{"formula": "wurtzite ZnO", "sg": "P63mc", "case": "Al on Zn's site, charge +1, no free-carrier scattering, averaged over directions", "xc": "HSE06 (partly with r2SCAN force constants) + T-matrix and Boltzmann transport", "remark": "the same calculation in r2SCAN missed its lab check on dopants that give free carriers; the defect's scattering is probably a little low", "κL at 300 K with 1 × 10¹⁷ defects/cm³ [W m-1 K-1]": 54.1, "lattice thermal conductivity (LTC) with 1 × 10^18 defects/cm^3 at T = 300 K [W m-1 K-1]": 54.0, "kL (300 K, defect conc. 1e19 cm⁻³) [W m-1 K-1]": 53.0, "lattice thermal conductivity κL (300 K, 1e20 defects/cm³) [W m-1 K-1]": 45.5, "lattice thermal conductivity (LTC) with 1 × 10^21 defects/cm^3 at T = 300 K [W m-1 K-1]": 24.1}
{"formula": "the aqueous conversion of [WO2(C2H3O2)2(OH)2]²⁻ (distorted octahedral, singlet, ligand bound by 2 carboxyl O) to [WO3(C2H3O2)2]²⁻ (octahedral, singlet, ligand bound by 3 carboxyl O)", "case": "balanced by liquid water; ligand, in any protonation state: acetate", "xc": "PBE0-D3(BJ)/SMD//B3LYP-D4 with no outer waters", "remark": "not checked against measurements", "standard free energy change ΔG° at 25 °C [kJ mol⁻¹]": 2.6}
{"formula": "the gas-phase dissociation TaCl4I⁻ → TaCl3I + Cl⁻", "xc": "ωB97M-V//ωB97X-D3(BJ)", "remark": "not checked against measurements", "E_diss at 0 K [eV]": 2.80}
{"formula": "amorphous InGaZnO4 of low density (5.24 g/cm³)", "case": "O atom (bonded to 2 In and 1 Zn; 3.89 Å from the defect) at an O vacancy holding two H (charge +2; as one H on metal and a hydroxyl; the missing O was bonded to 2 Ga and 1 Zn; nearest metals Ga at 1.8 Å, Zn at 2.0 Å, Ga at 2.7 Å, Zn at 3.1 Å and Zn at 3.6 Å)", "xc": "LAK on r2SCAN geometries", "remark": "such values missed their lab check; a learned potential made the glass", "¹⁷O quadrupolar coupling constant C_Q [MHz]": 3.42}
{"formula": "gas-phase dissociative ionization e⁻ + MgCl(NHMe) → MgCl⁺ + NHMe + 2 e⁻", "xc": "CCSD(T)//ωB97X-D3(BJ)", "remark": "not checked against measurements", "thermodynamic energy threshold E_thr at 0 K [eV]": 10.91}
{"formula": "Si0.5Ge0.5(100)-(2×1) slab with every dimer atom bonded to a single H", "case": "etch step (*Ge)2(*GeH)SiH + HF(g) → (*Ge)2SiHF + *GeH2 (HF breaking the Si-Ge dimer bond), at a site where one Si atom starts bonded to H at 1.49, Ge at 2.38, Ge at 2.39, Ge at 2.44 Å, 1.22 nm² cell", "xc": "r2SCAN+rVV10", "remark": "one random arrangement of the alloy", "bond distance of the new Si–F bond in the final state [Å]": 1.61, "bond distance of the new Ge–H bond in the final state [Å]": 1.53}
{"formula": "transfer of the cyclic C(CHCH3)CHCHCHCHCH ligand from adsorbed Ru(cyclo[C(CHCH3)CHCHCHCHCH])(CH2CHCHCH2) to the Ru(0001) surface, giving Ru(CH2CHCHCH2)* and cyclo[C(CHCH3)CHCHCHCHCH]*", "xc": "r2SCAN+rVV10//rev-vdW-DF2", "remark": "this method puts whole depositions too far uphill", "reaction energy at infinite separation of the adsorbed species [eV]": -0.47}
{"formula": "single Ir adatom on α-cristobalite SiO2(101) with 4.9 Cl per nm²", "case": "unreacted with the surface", "xc": "HSE06+D3(BJ)//r2SCAN+rVV10", "remark": "the same calculation in r2SCAN+rVV10 missed its lab check; rests on an intact structure that is metastable against reacting with the surface", "adatom adsorption energy vs. free atom, sign chosen so that positive means bound [eV]": 1.55}
{"formula": "CoAl", "sg": "Pm-3m", "case": "free-standing 0.55 nm diameter [100] nanowire, 6 atoms per repeat, as Al3Co3", "xc": "PBEsol", "remark": "its moments gain little, and may vanish with more k-points", "electronic density of states at the Fermi energy, N(EF) [states/(eV atom)]": 0.779}
{"formula": "gaseous PMe2(iPr)", "case": "name: isopropyldimethylphosphine", "xc": "ωB97X-D3(BJ)", "net Hirshfeld charge on the P atom [e]": 0.09, "Hirshfeld charge per methyl ligand [e]": -0.03, "q_Hirshfeld(iPr) [e]": -0.03}
{"formula": "periodic bulk crystal of ScF3", "sg": "Pm-3m", "case": "etch reaction ScF3(s) + 2 HCl(g) → ScFCl2(g) + 2 HF(g)", "xc": "ωB97M-V//r2SCAN+rVV10", "remark": "only r2SCAN+rVV10 has a lab check's verdict", "total reaction energy per atom removed [eV]": 4.03}
{"formula": "the reaction Al(CH3)Cl2* → AlCl2* + CH3* on Al/Sc-terminated Al3Sc(111)", "xc": "harmonic transition-state theory on optB88-vdW//rev-vdW-DF2", "remark": "the same calculation in rev-vdW-DF2 missed its lab check on barriers", "log10 k_fwd (s⁻¹) at 200 °C": 3.5, "log10 k_fwd (s⁻¹) at 300 °C": 4.9, "log10 k_fwd (s⁻¹) at 400 °C": 6.0, "log10 of the reverse reaction rate per site in s⁻¹ at unit coverages and 300 °C": 7.6, "log10 of the reactive sticking coefficient at 300 °C": 0.0}
{"formula": "SiBrCl2* → SiBrCl* + Cl* on the Si-terminated TaSi2(10-12) surface", "xc": "harmonic transition-state theory on optB88-vdW//rev-vdW-DF2", "remark": "the same calculation in rev-vdW-DF2 missed its lab check on barriers", "log10 k_fwd (s⁻¹) at 200 °C": 11.1, "log10 k_fwd (s⁻¹) at 300 °C": 11.4, "log10 k_fwd (s⁻¹) at 400 °C": 11.5, "log10 of the reverse reaction rate per site in s⁻¹ at unit coverages and 300 °C": 10.1}
{"formula": "amorphous 2:1:2 indium-gallium-zinc oxide", "case": "Zn atom (neighbours O at 1.92, 1.94, 1.99 and 2.10 Å; nearest metal In at 3.04 Å; 2.48 Å from the defect) at interstitial H (charge +1; as a hydroxyl; nearest metals Zn at 2.5 Å, Zn at 2.6 Å, In at 2.8 Å, Zn at 2.9 Å and Zn at 3.0 Å)", "xc": "r2SCAN ΔSCF", "remark": "not checked against measurements; a learned potential made the glass; without the cell's charged background, about 0.2 eV higher per unit of positive charge", "Zn 2p BE shift vs. mean Zn BE of the defect-free film [eV]": 0.22}
{"formula": "gas-phase dissociation TiH(NHMe)3 → Ti(NHMe)3 + H", "xc": "r2SCAN-D4//ωB97X-D3(BJ)", "remark": "not checked against measurements", "bond strength (BDE, 0 K) [eV]": 2.80}
{"formula": "CH3CH(CH3)NC(CH3)NC(CH3)CH3* + O* -> CH3CH(CH3)NC(CH3)NC(CH2)CH3* + OH* on Cu (111)", "xc": "optB88-vdW//rev-vdW-DF2", "remark": "not checked against measurements", "reaction energy at infinite separation of the adsorbed species [eV]": -0.70}
{"formula": "AlN(10-10), with one OH on each top Al and one H on each top N, after replacing 4.3 OH per nm² by Cl", "case": "0.93 nm² cell", "xc": "r2SCAN+rVV10", "remark": "from a provisional projection; the starting surface has a lower form", "average ICOHP of the Cl-Al bonds for added Cl coordinated to 1 Al [eV]": -7.26, "mean chlorine–aluminum bond order (ICOBI) for added chlorine bound to 1 Al": 0.84}
{"formula": "C", "sg": "Fd-3m", "case": "As_C at the (111) CTB, charge 0, with its carrier, as in a heavily doped crystal", "xc": "r²SCAN", "arsenic Bader net charge at the nearest site to the fault plane [e]": 1.66, "shortest interatomic distance from As at the site adjacent to the fault plane (closest site) [Å]": 1.771, "Bader charge of As far from the fault [e]": 1.69, "As nearest-neighbour distance far from the fault plane [Å]": 1.766, "relaxation volume far from the fault [Å^3]": 11.9}
{"formula": "nitrogen–argon neutral-atom pair in isolation", "case": "lowest electronic state found, head-on collision, by centre-of-mass energy", "xc": "scalar-relativistic LDA", "remark": "not checked against measurements", "classical turning point at 1 eV [Å]": 2.006, "classical turning point at 3 eV [Å]": 1.480, "classical turning point at 10 eV [Å]": 1.170, "classical turning point at 30 eV [Å]": 0.959, "classical turning point at 100 eV [Å]": 0.743, "classical turning point at 300 eV [Å]": 0.533}
{"formula": "hexagonal GaN", "case": "nitrogen-on-gallium antisite defect (N_Ga), in its lowest form at each charge", "xc": "HSE06", "remark": "a charge isn't stable at this strain; not checked against measurements", "strain-induced shift in formation energy under +2% in-plane biaxial strain on (001), q = +1, EF = E_VBM [meV]": 674}
{"formula": "Si-I", "case": "gold at a substitutional site (Au_Si), charge +1, spin 1, about Cs symmetry, nucleus: Si with 3 Si at 2.34 to 2.35 Å and 1 Au at 2.44 Å, 2.44 Å from the atom with the most spin", "xc": "DD-PBE0 on HSE06 geometries", "remark": "the ground state is unsure", "net unpaired spin inside the atomic Voronoi polyhedron [electrons]": 0.253}
{"formula": "removal of one chlorine atom from an isolated MoCl2Br molecule to leave MoClBr", "xc": "B2GP-PLYP-D3(BJ)//ωB97X-D3(BJ)", "remark": "not checked against measurements", "bond strength (BDE, 0 K) [eV]": 3.99}
{"formula": "the gas-phase dissociative ionization e⁻ + BH2(OEt) → BH(OEt) + H⁺ + 2 e⁻", "xc": "r2SCAN-D4//ωB97X-D3(BJ)", "remark": "not checked against measurements", "thermodynamic energy threshold E_thr at 0 K [eV]": 17.82}
{"formula": "OH-terminated amorphous Al2O3 (7.2 OH nm⁻²)", "case": "isopropoxodimethylaluminium adsorbed on a full inhibitor layer of (dimethylamino)trimethylsilane (bound by SiMe3(NMe2) + H* → SiC3H9* + C2H7N; 2.7 per nm²), less one molecule per cell,, 1.11 nm² cell, gas at 10 Pa", "xc": "transition-state theory on ωB97M-V//r2SCAN+rVV10", "remark": "not checked against measurements; one patch of a glass that a learned potential made; the slab has a lower form; with estimated vibrations", "log₁₀ of the equilibrium fractional surface coverage of the undissociated molecule at 250 °C, reactions excluded": 0.0}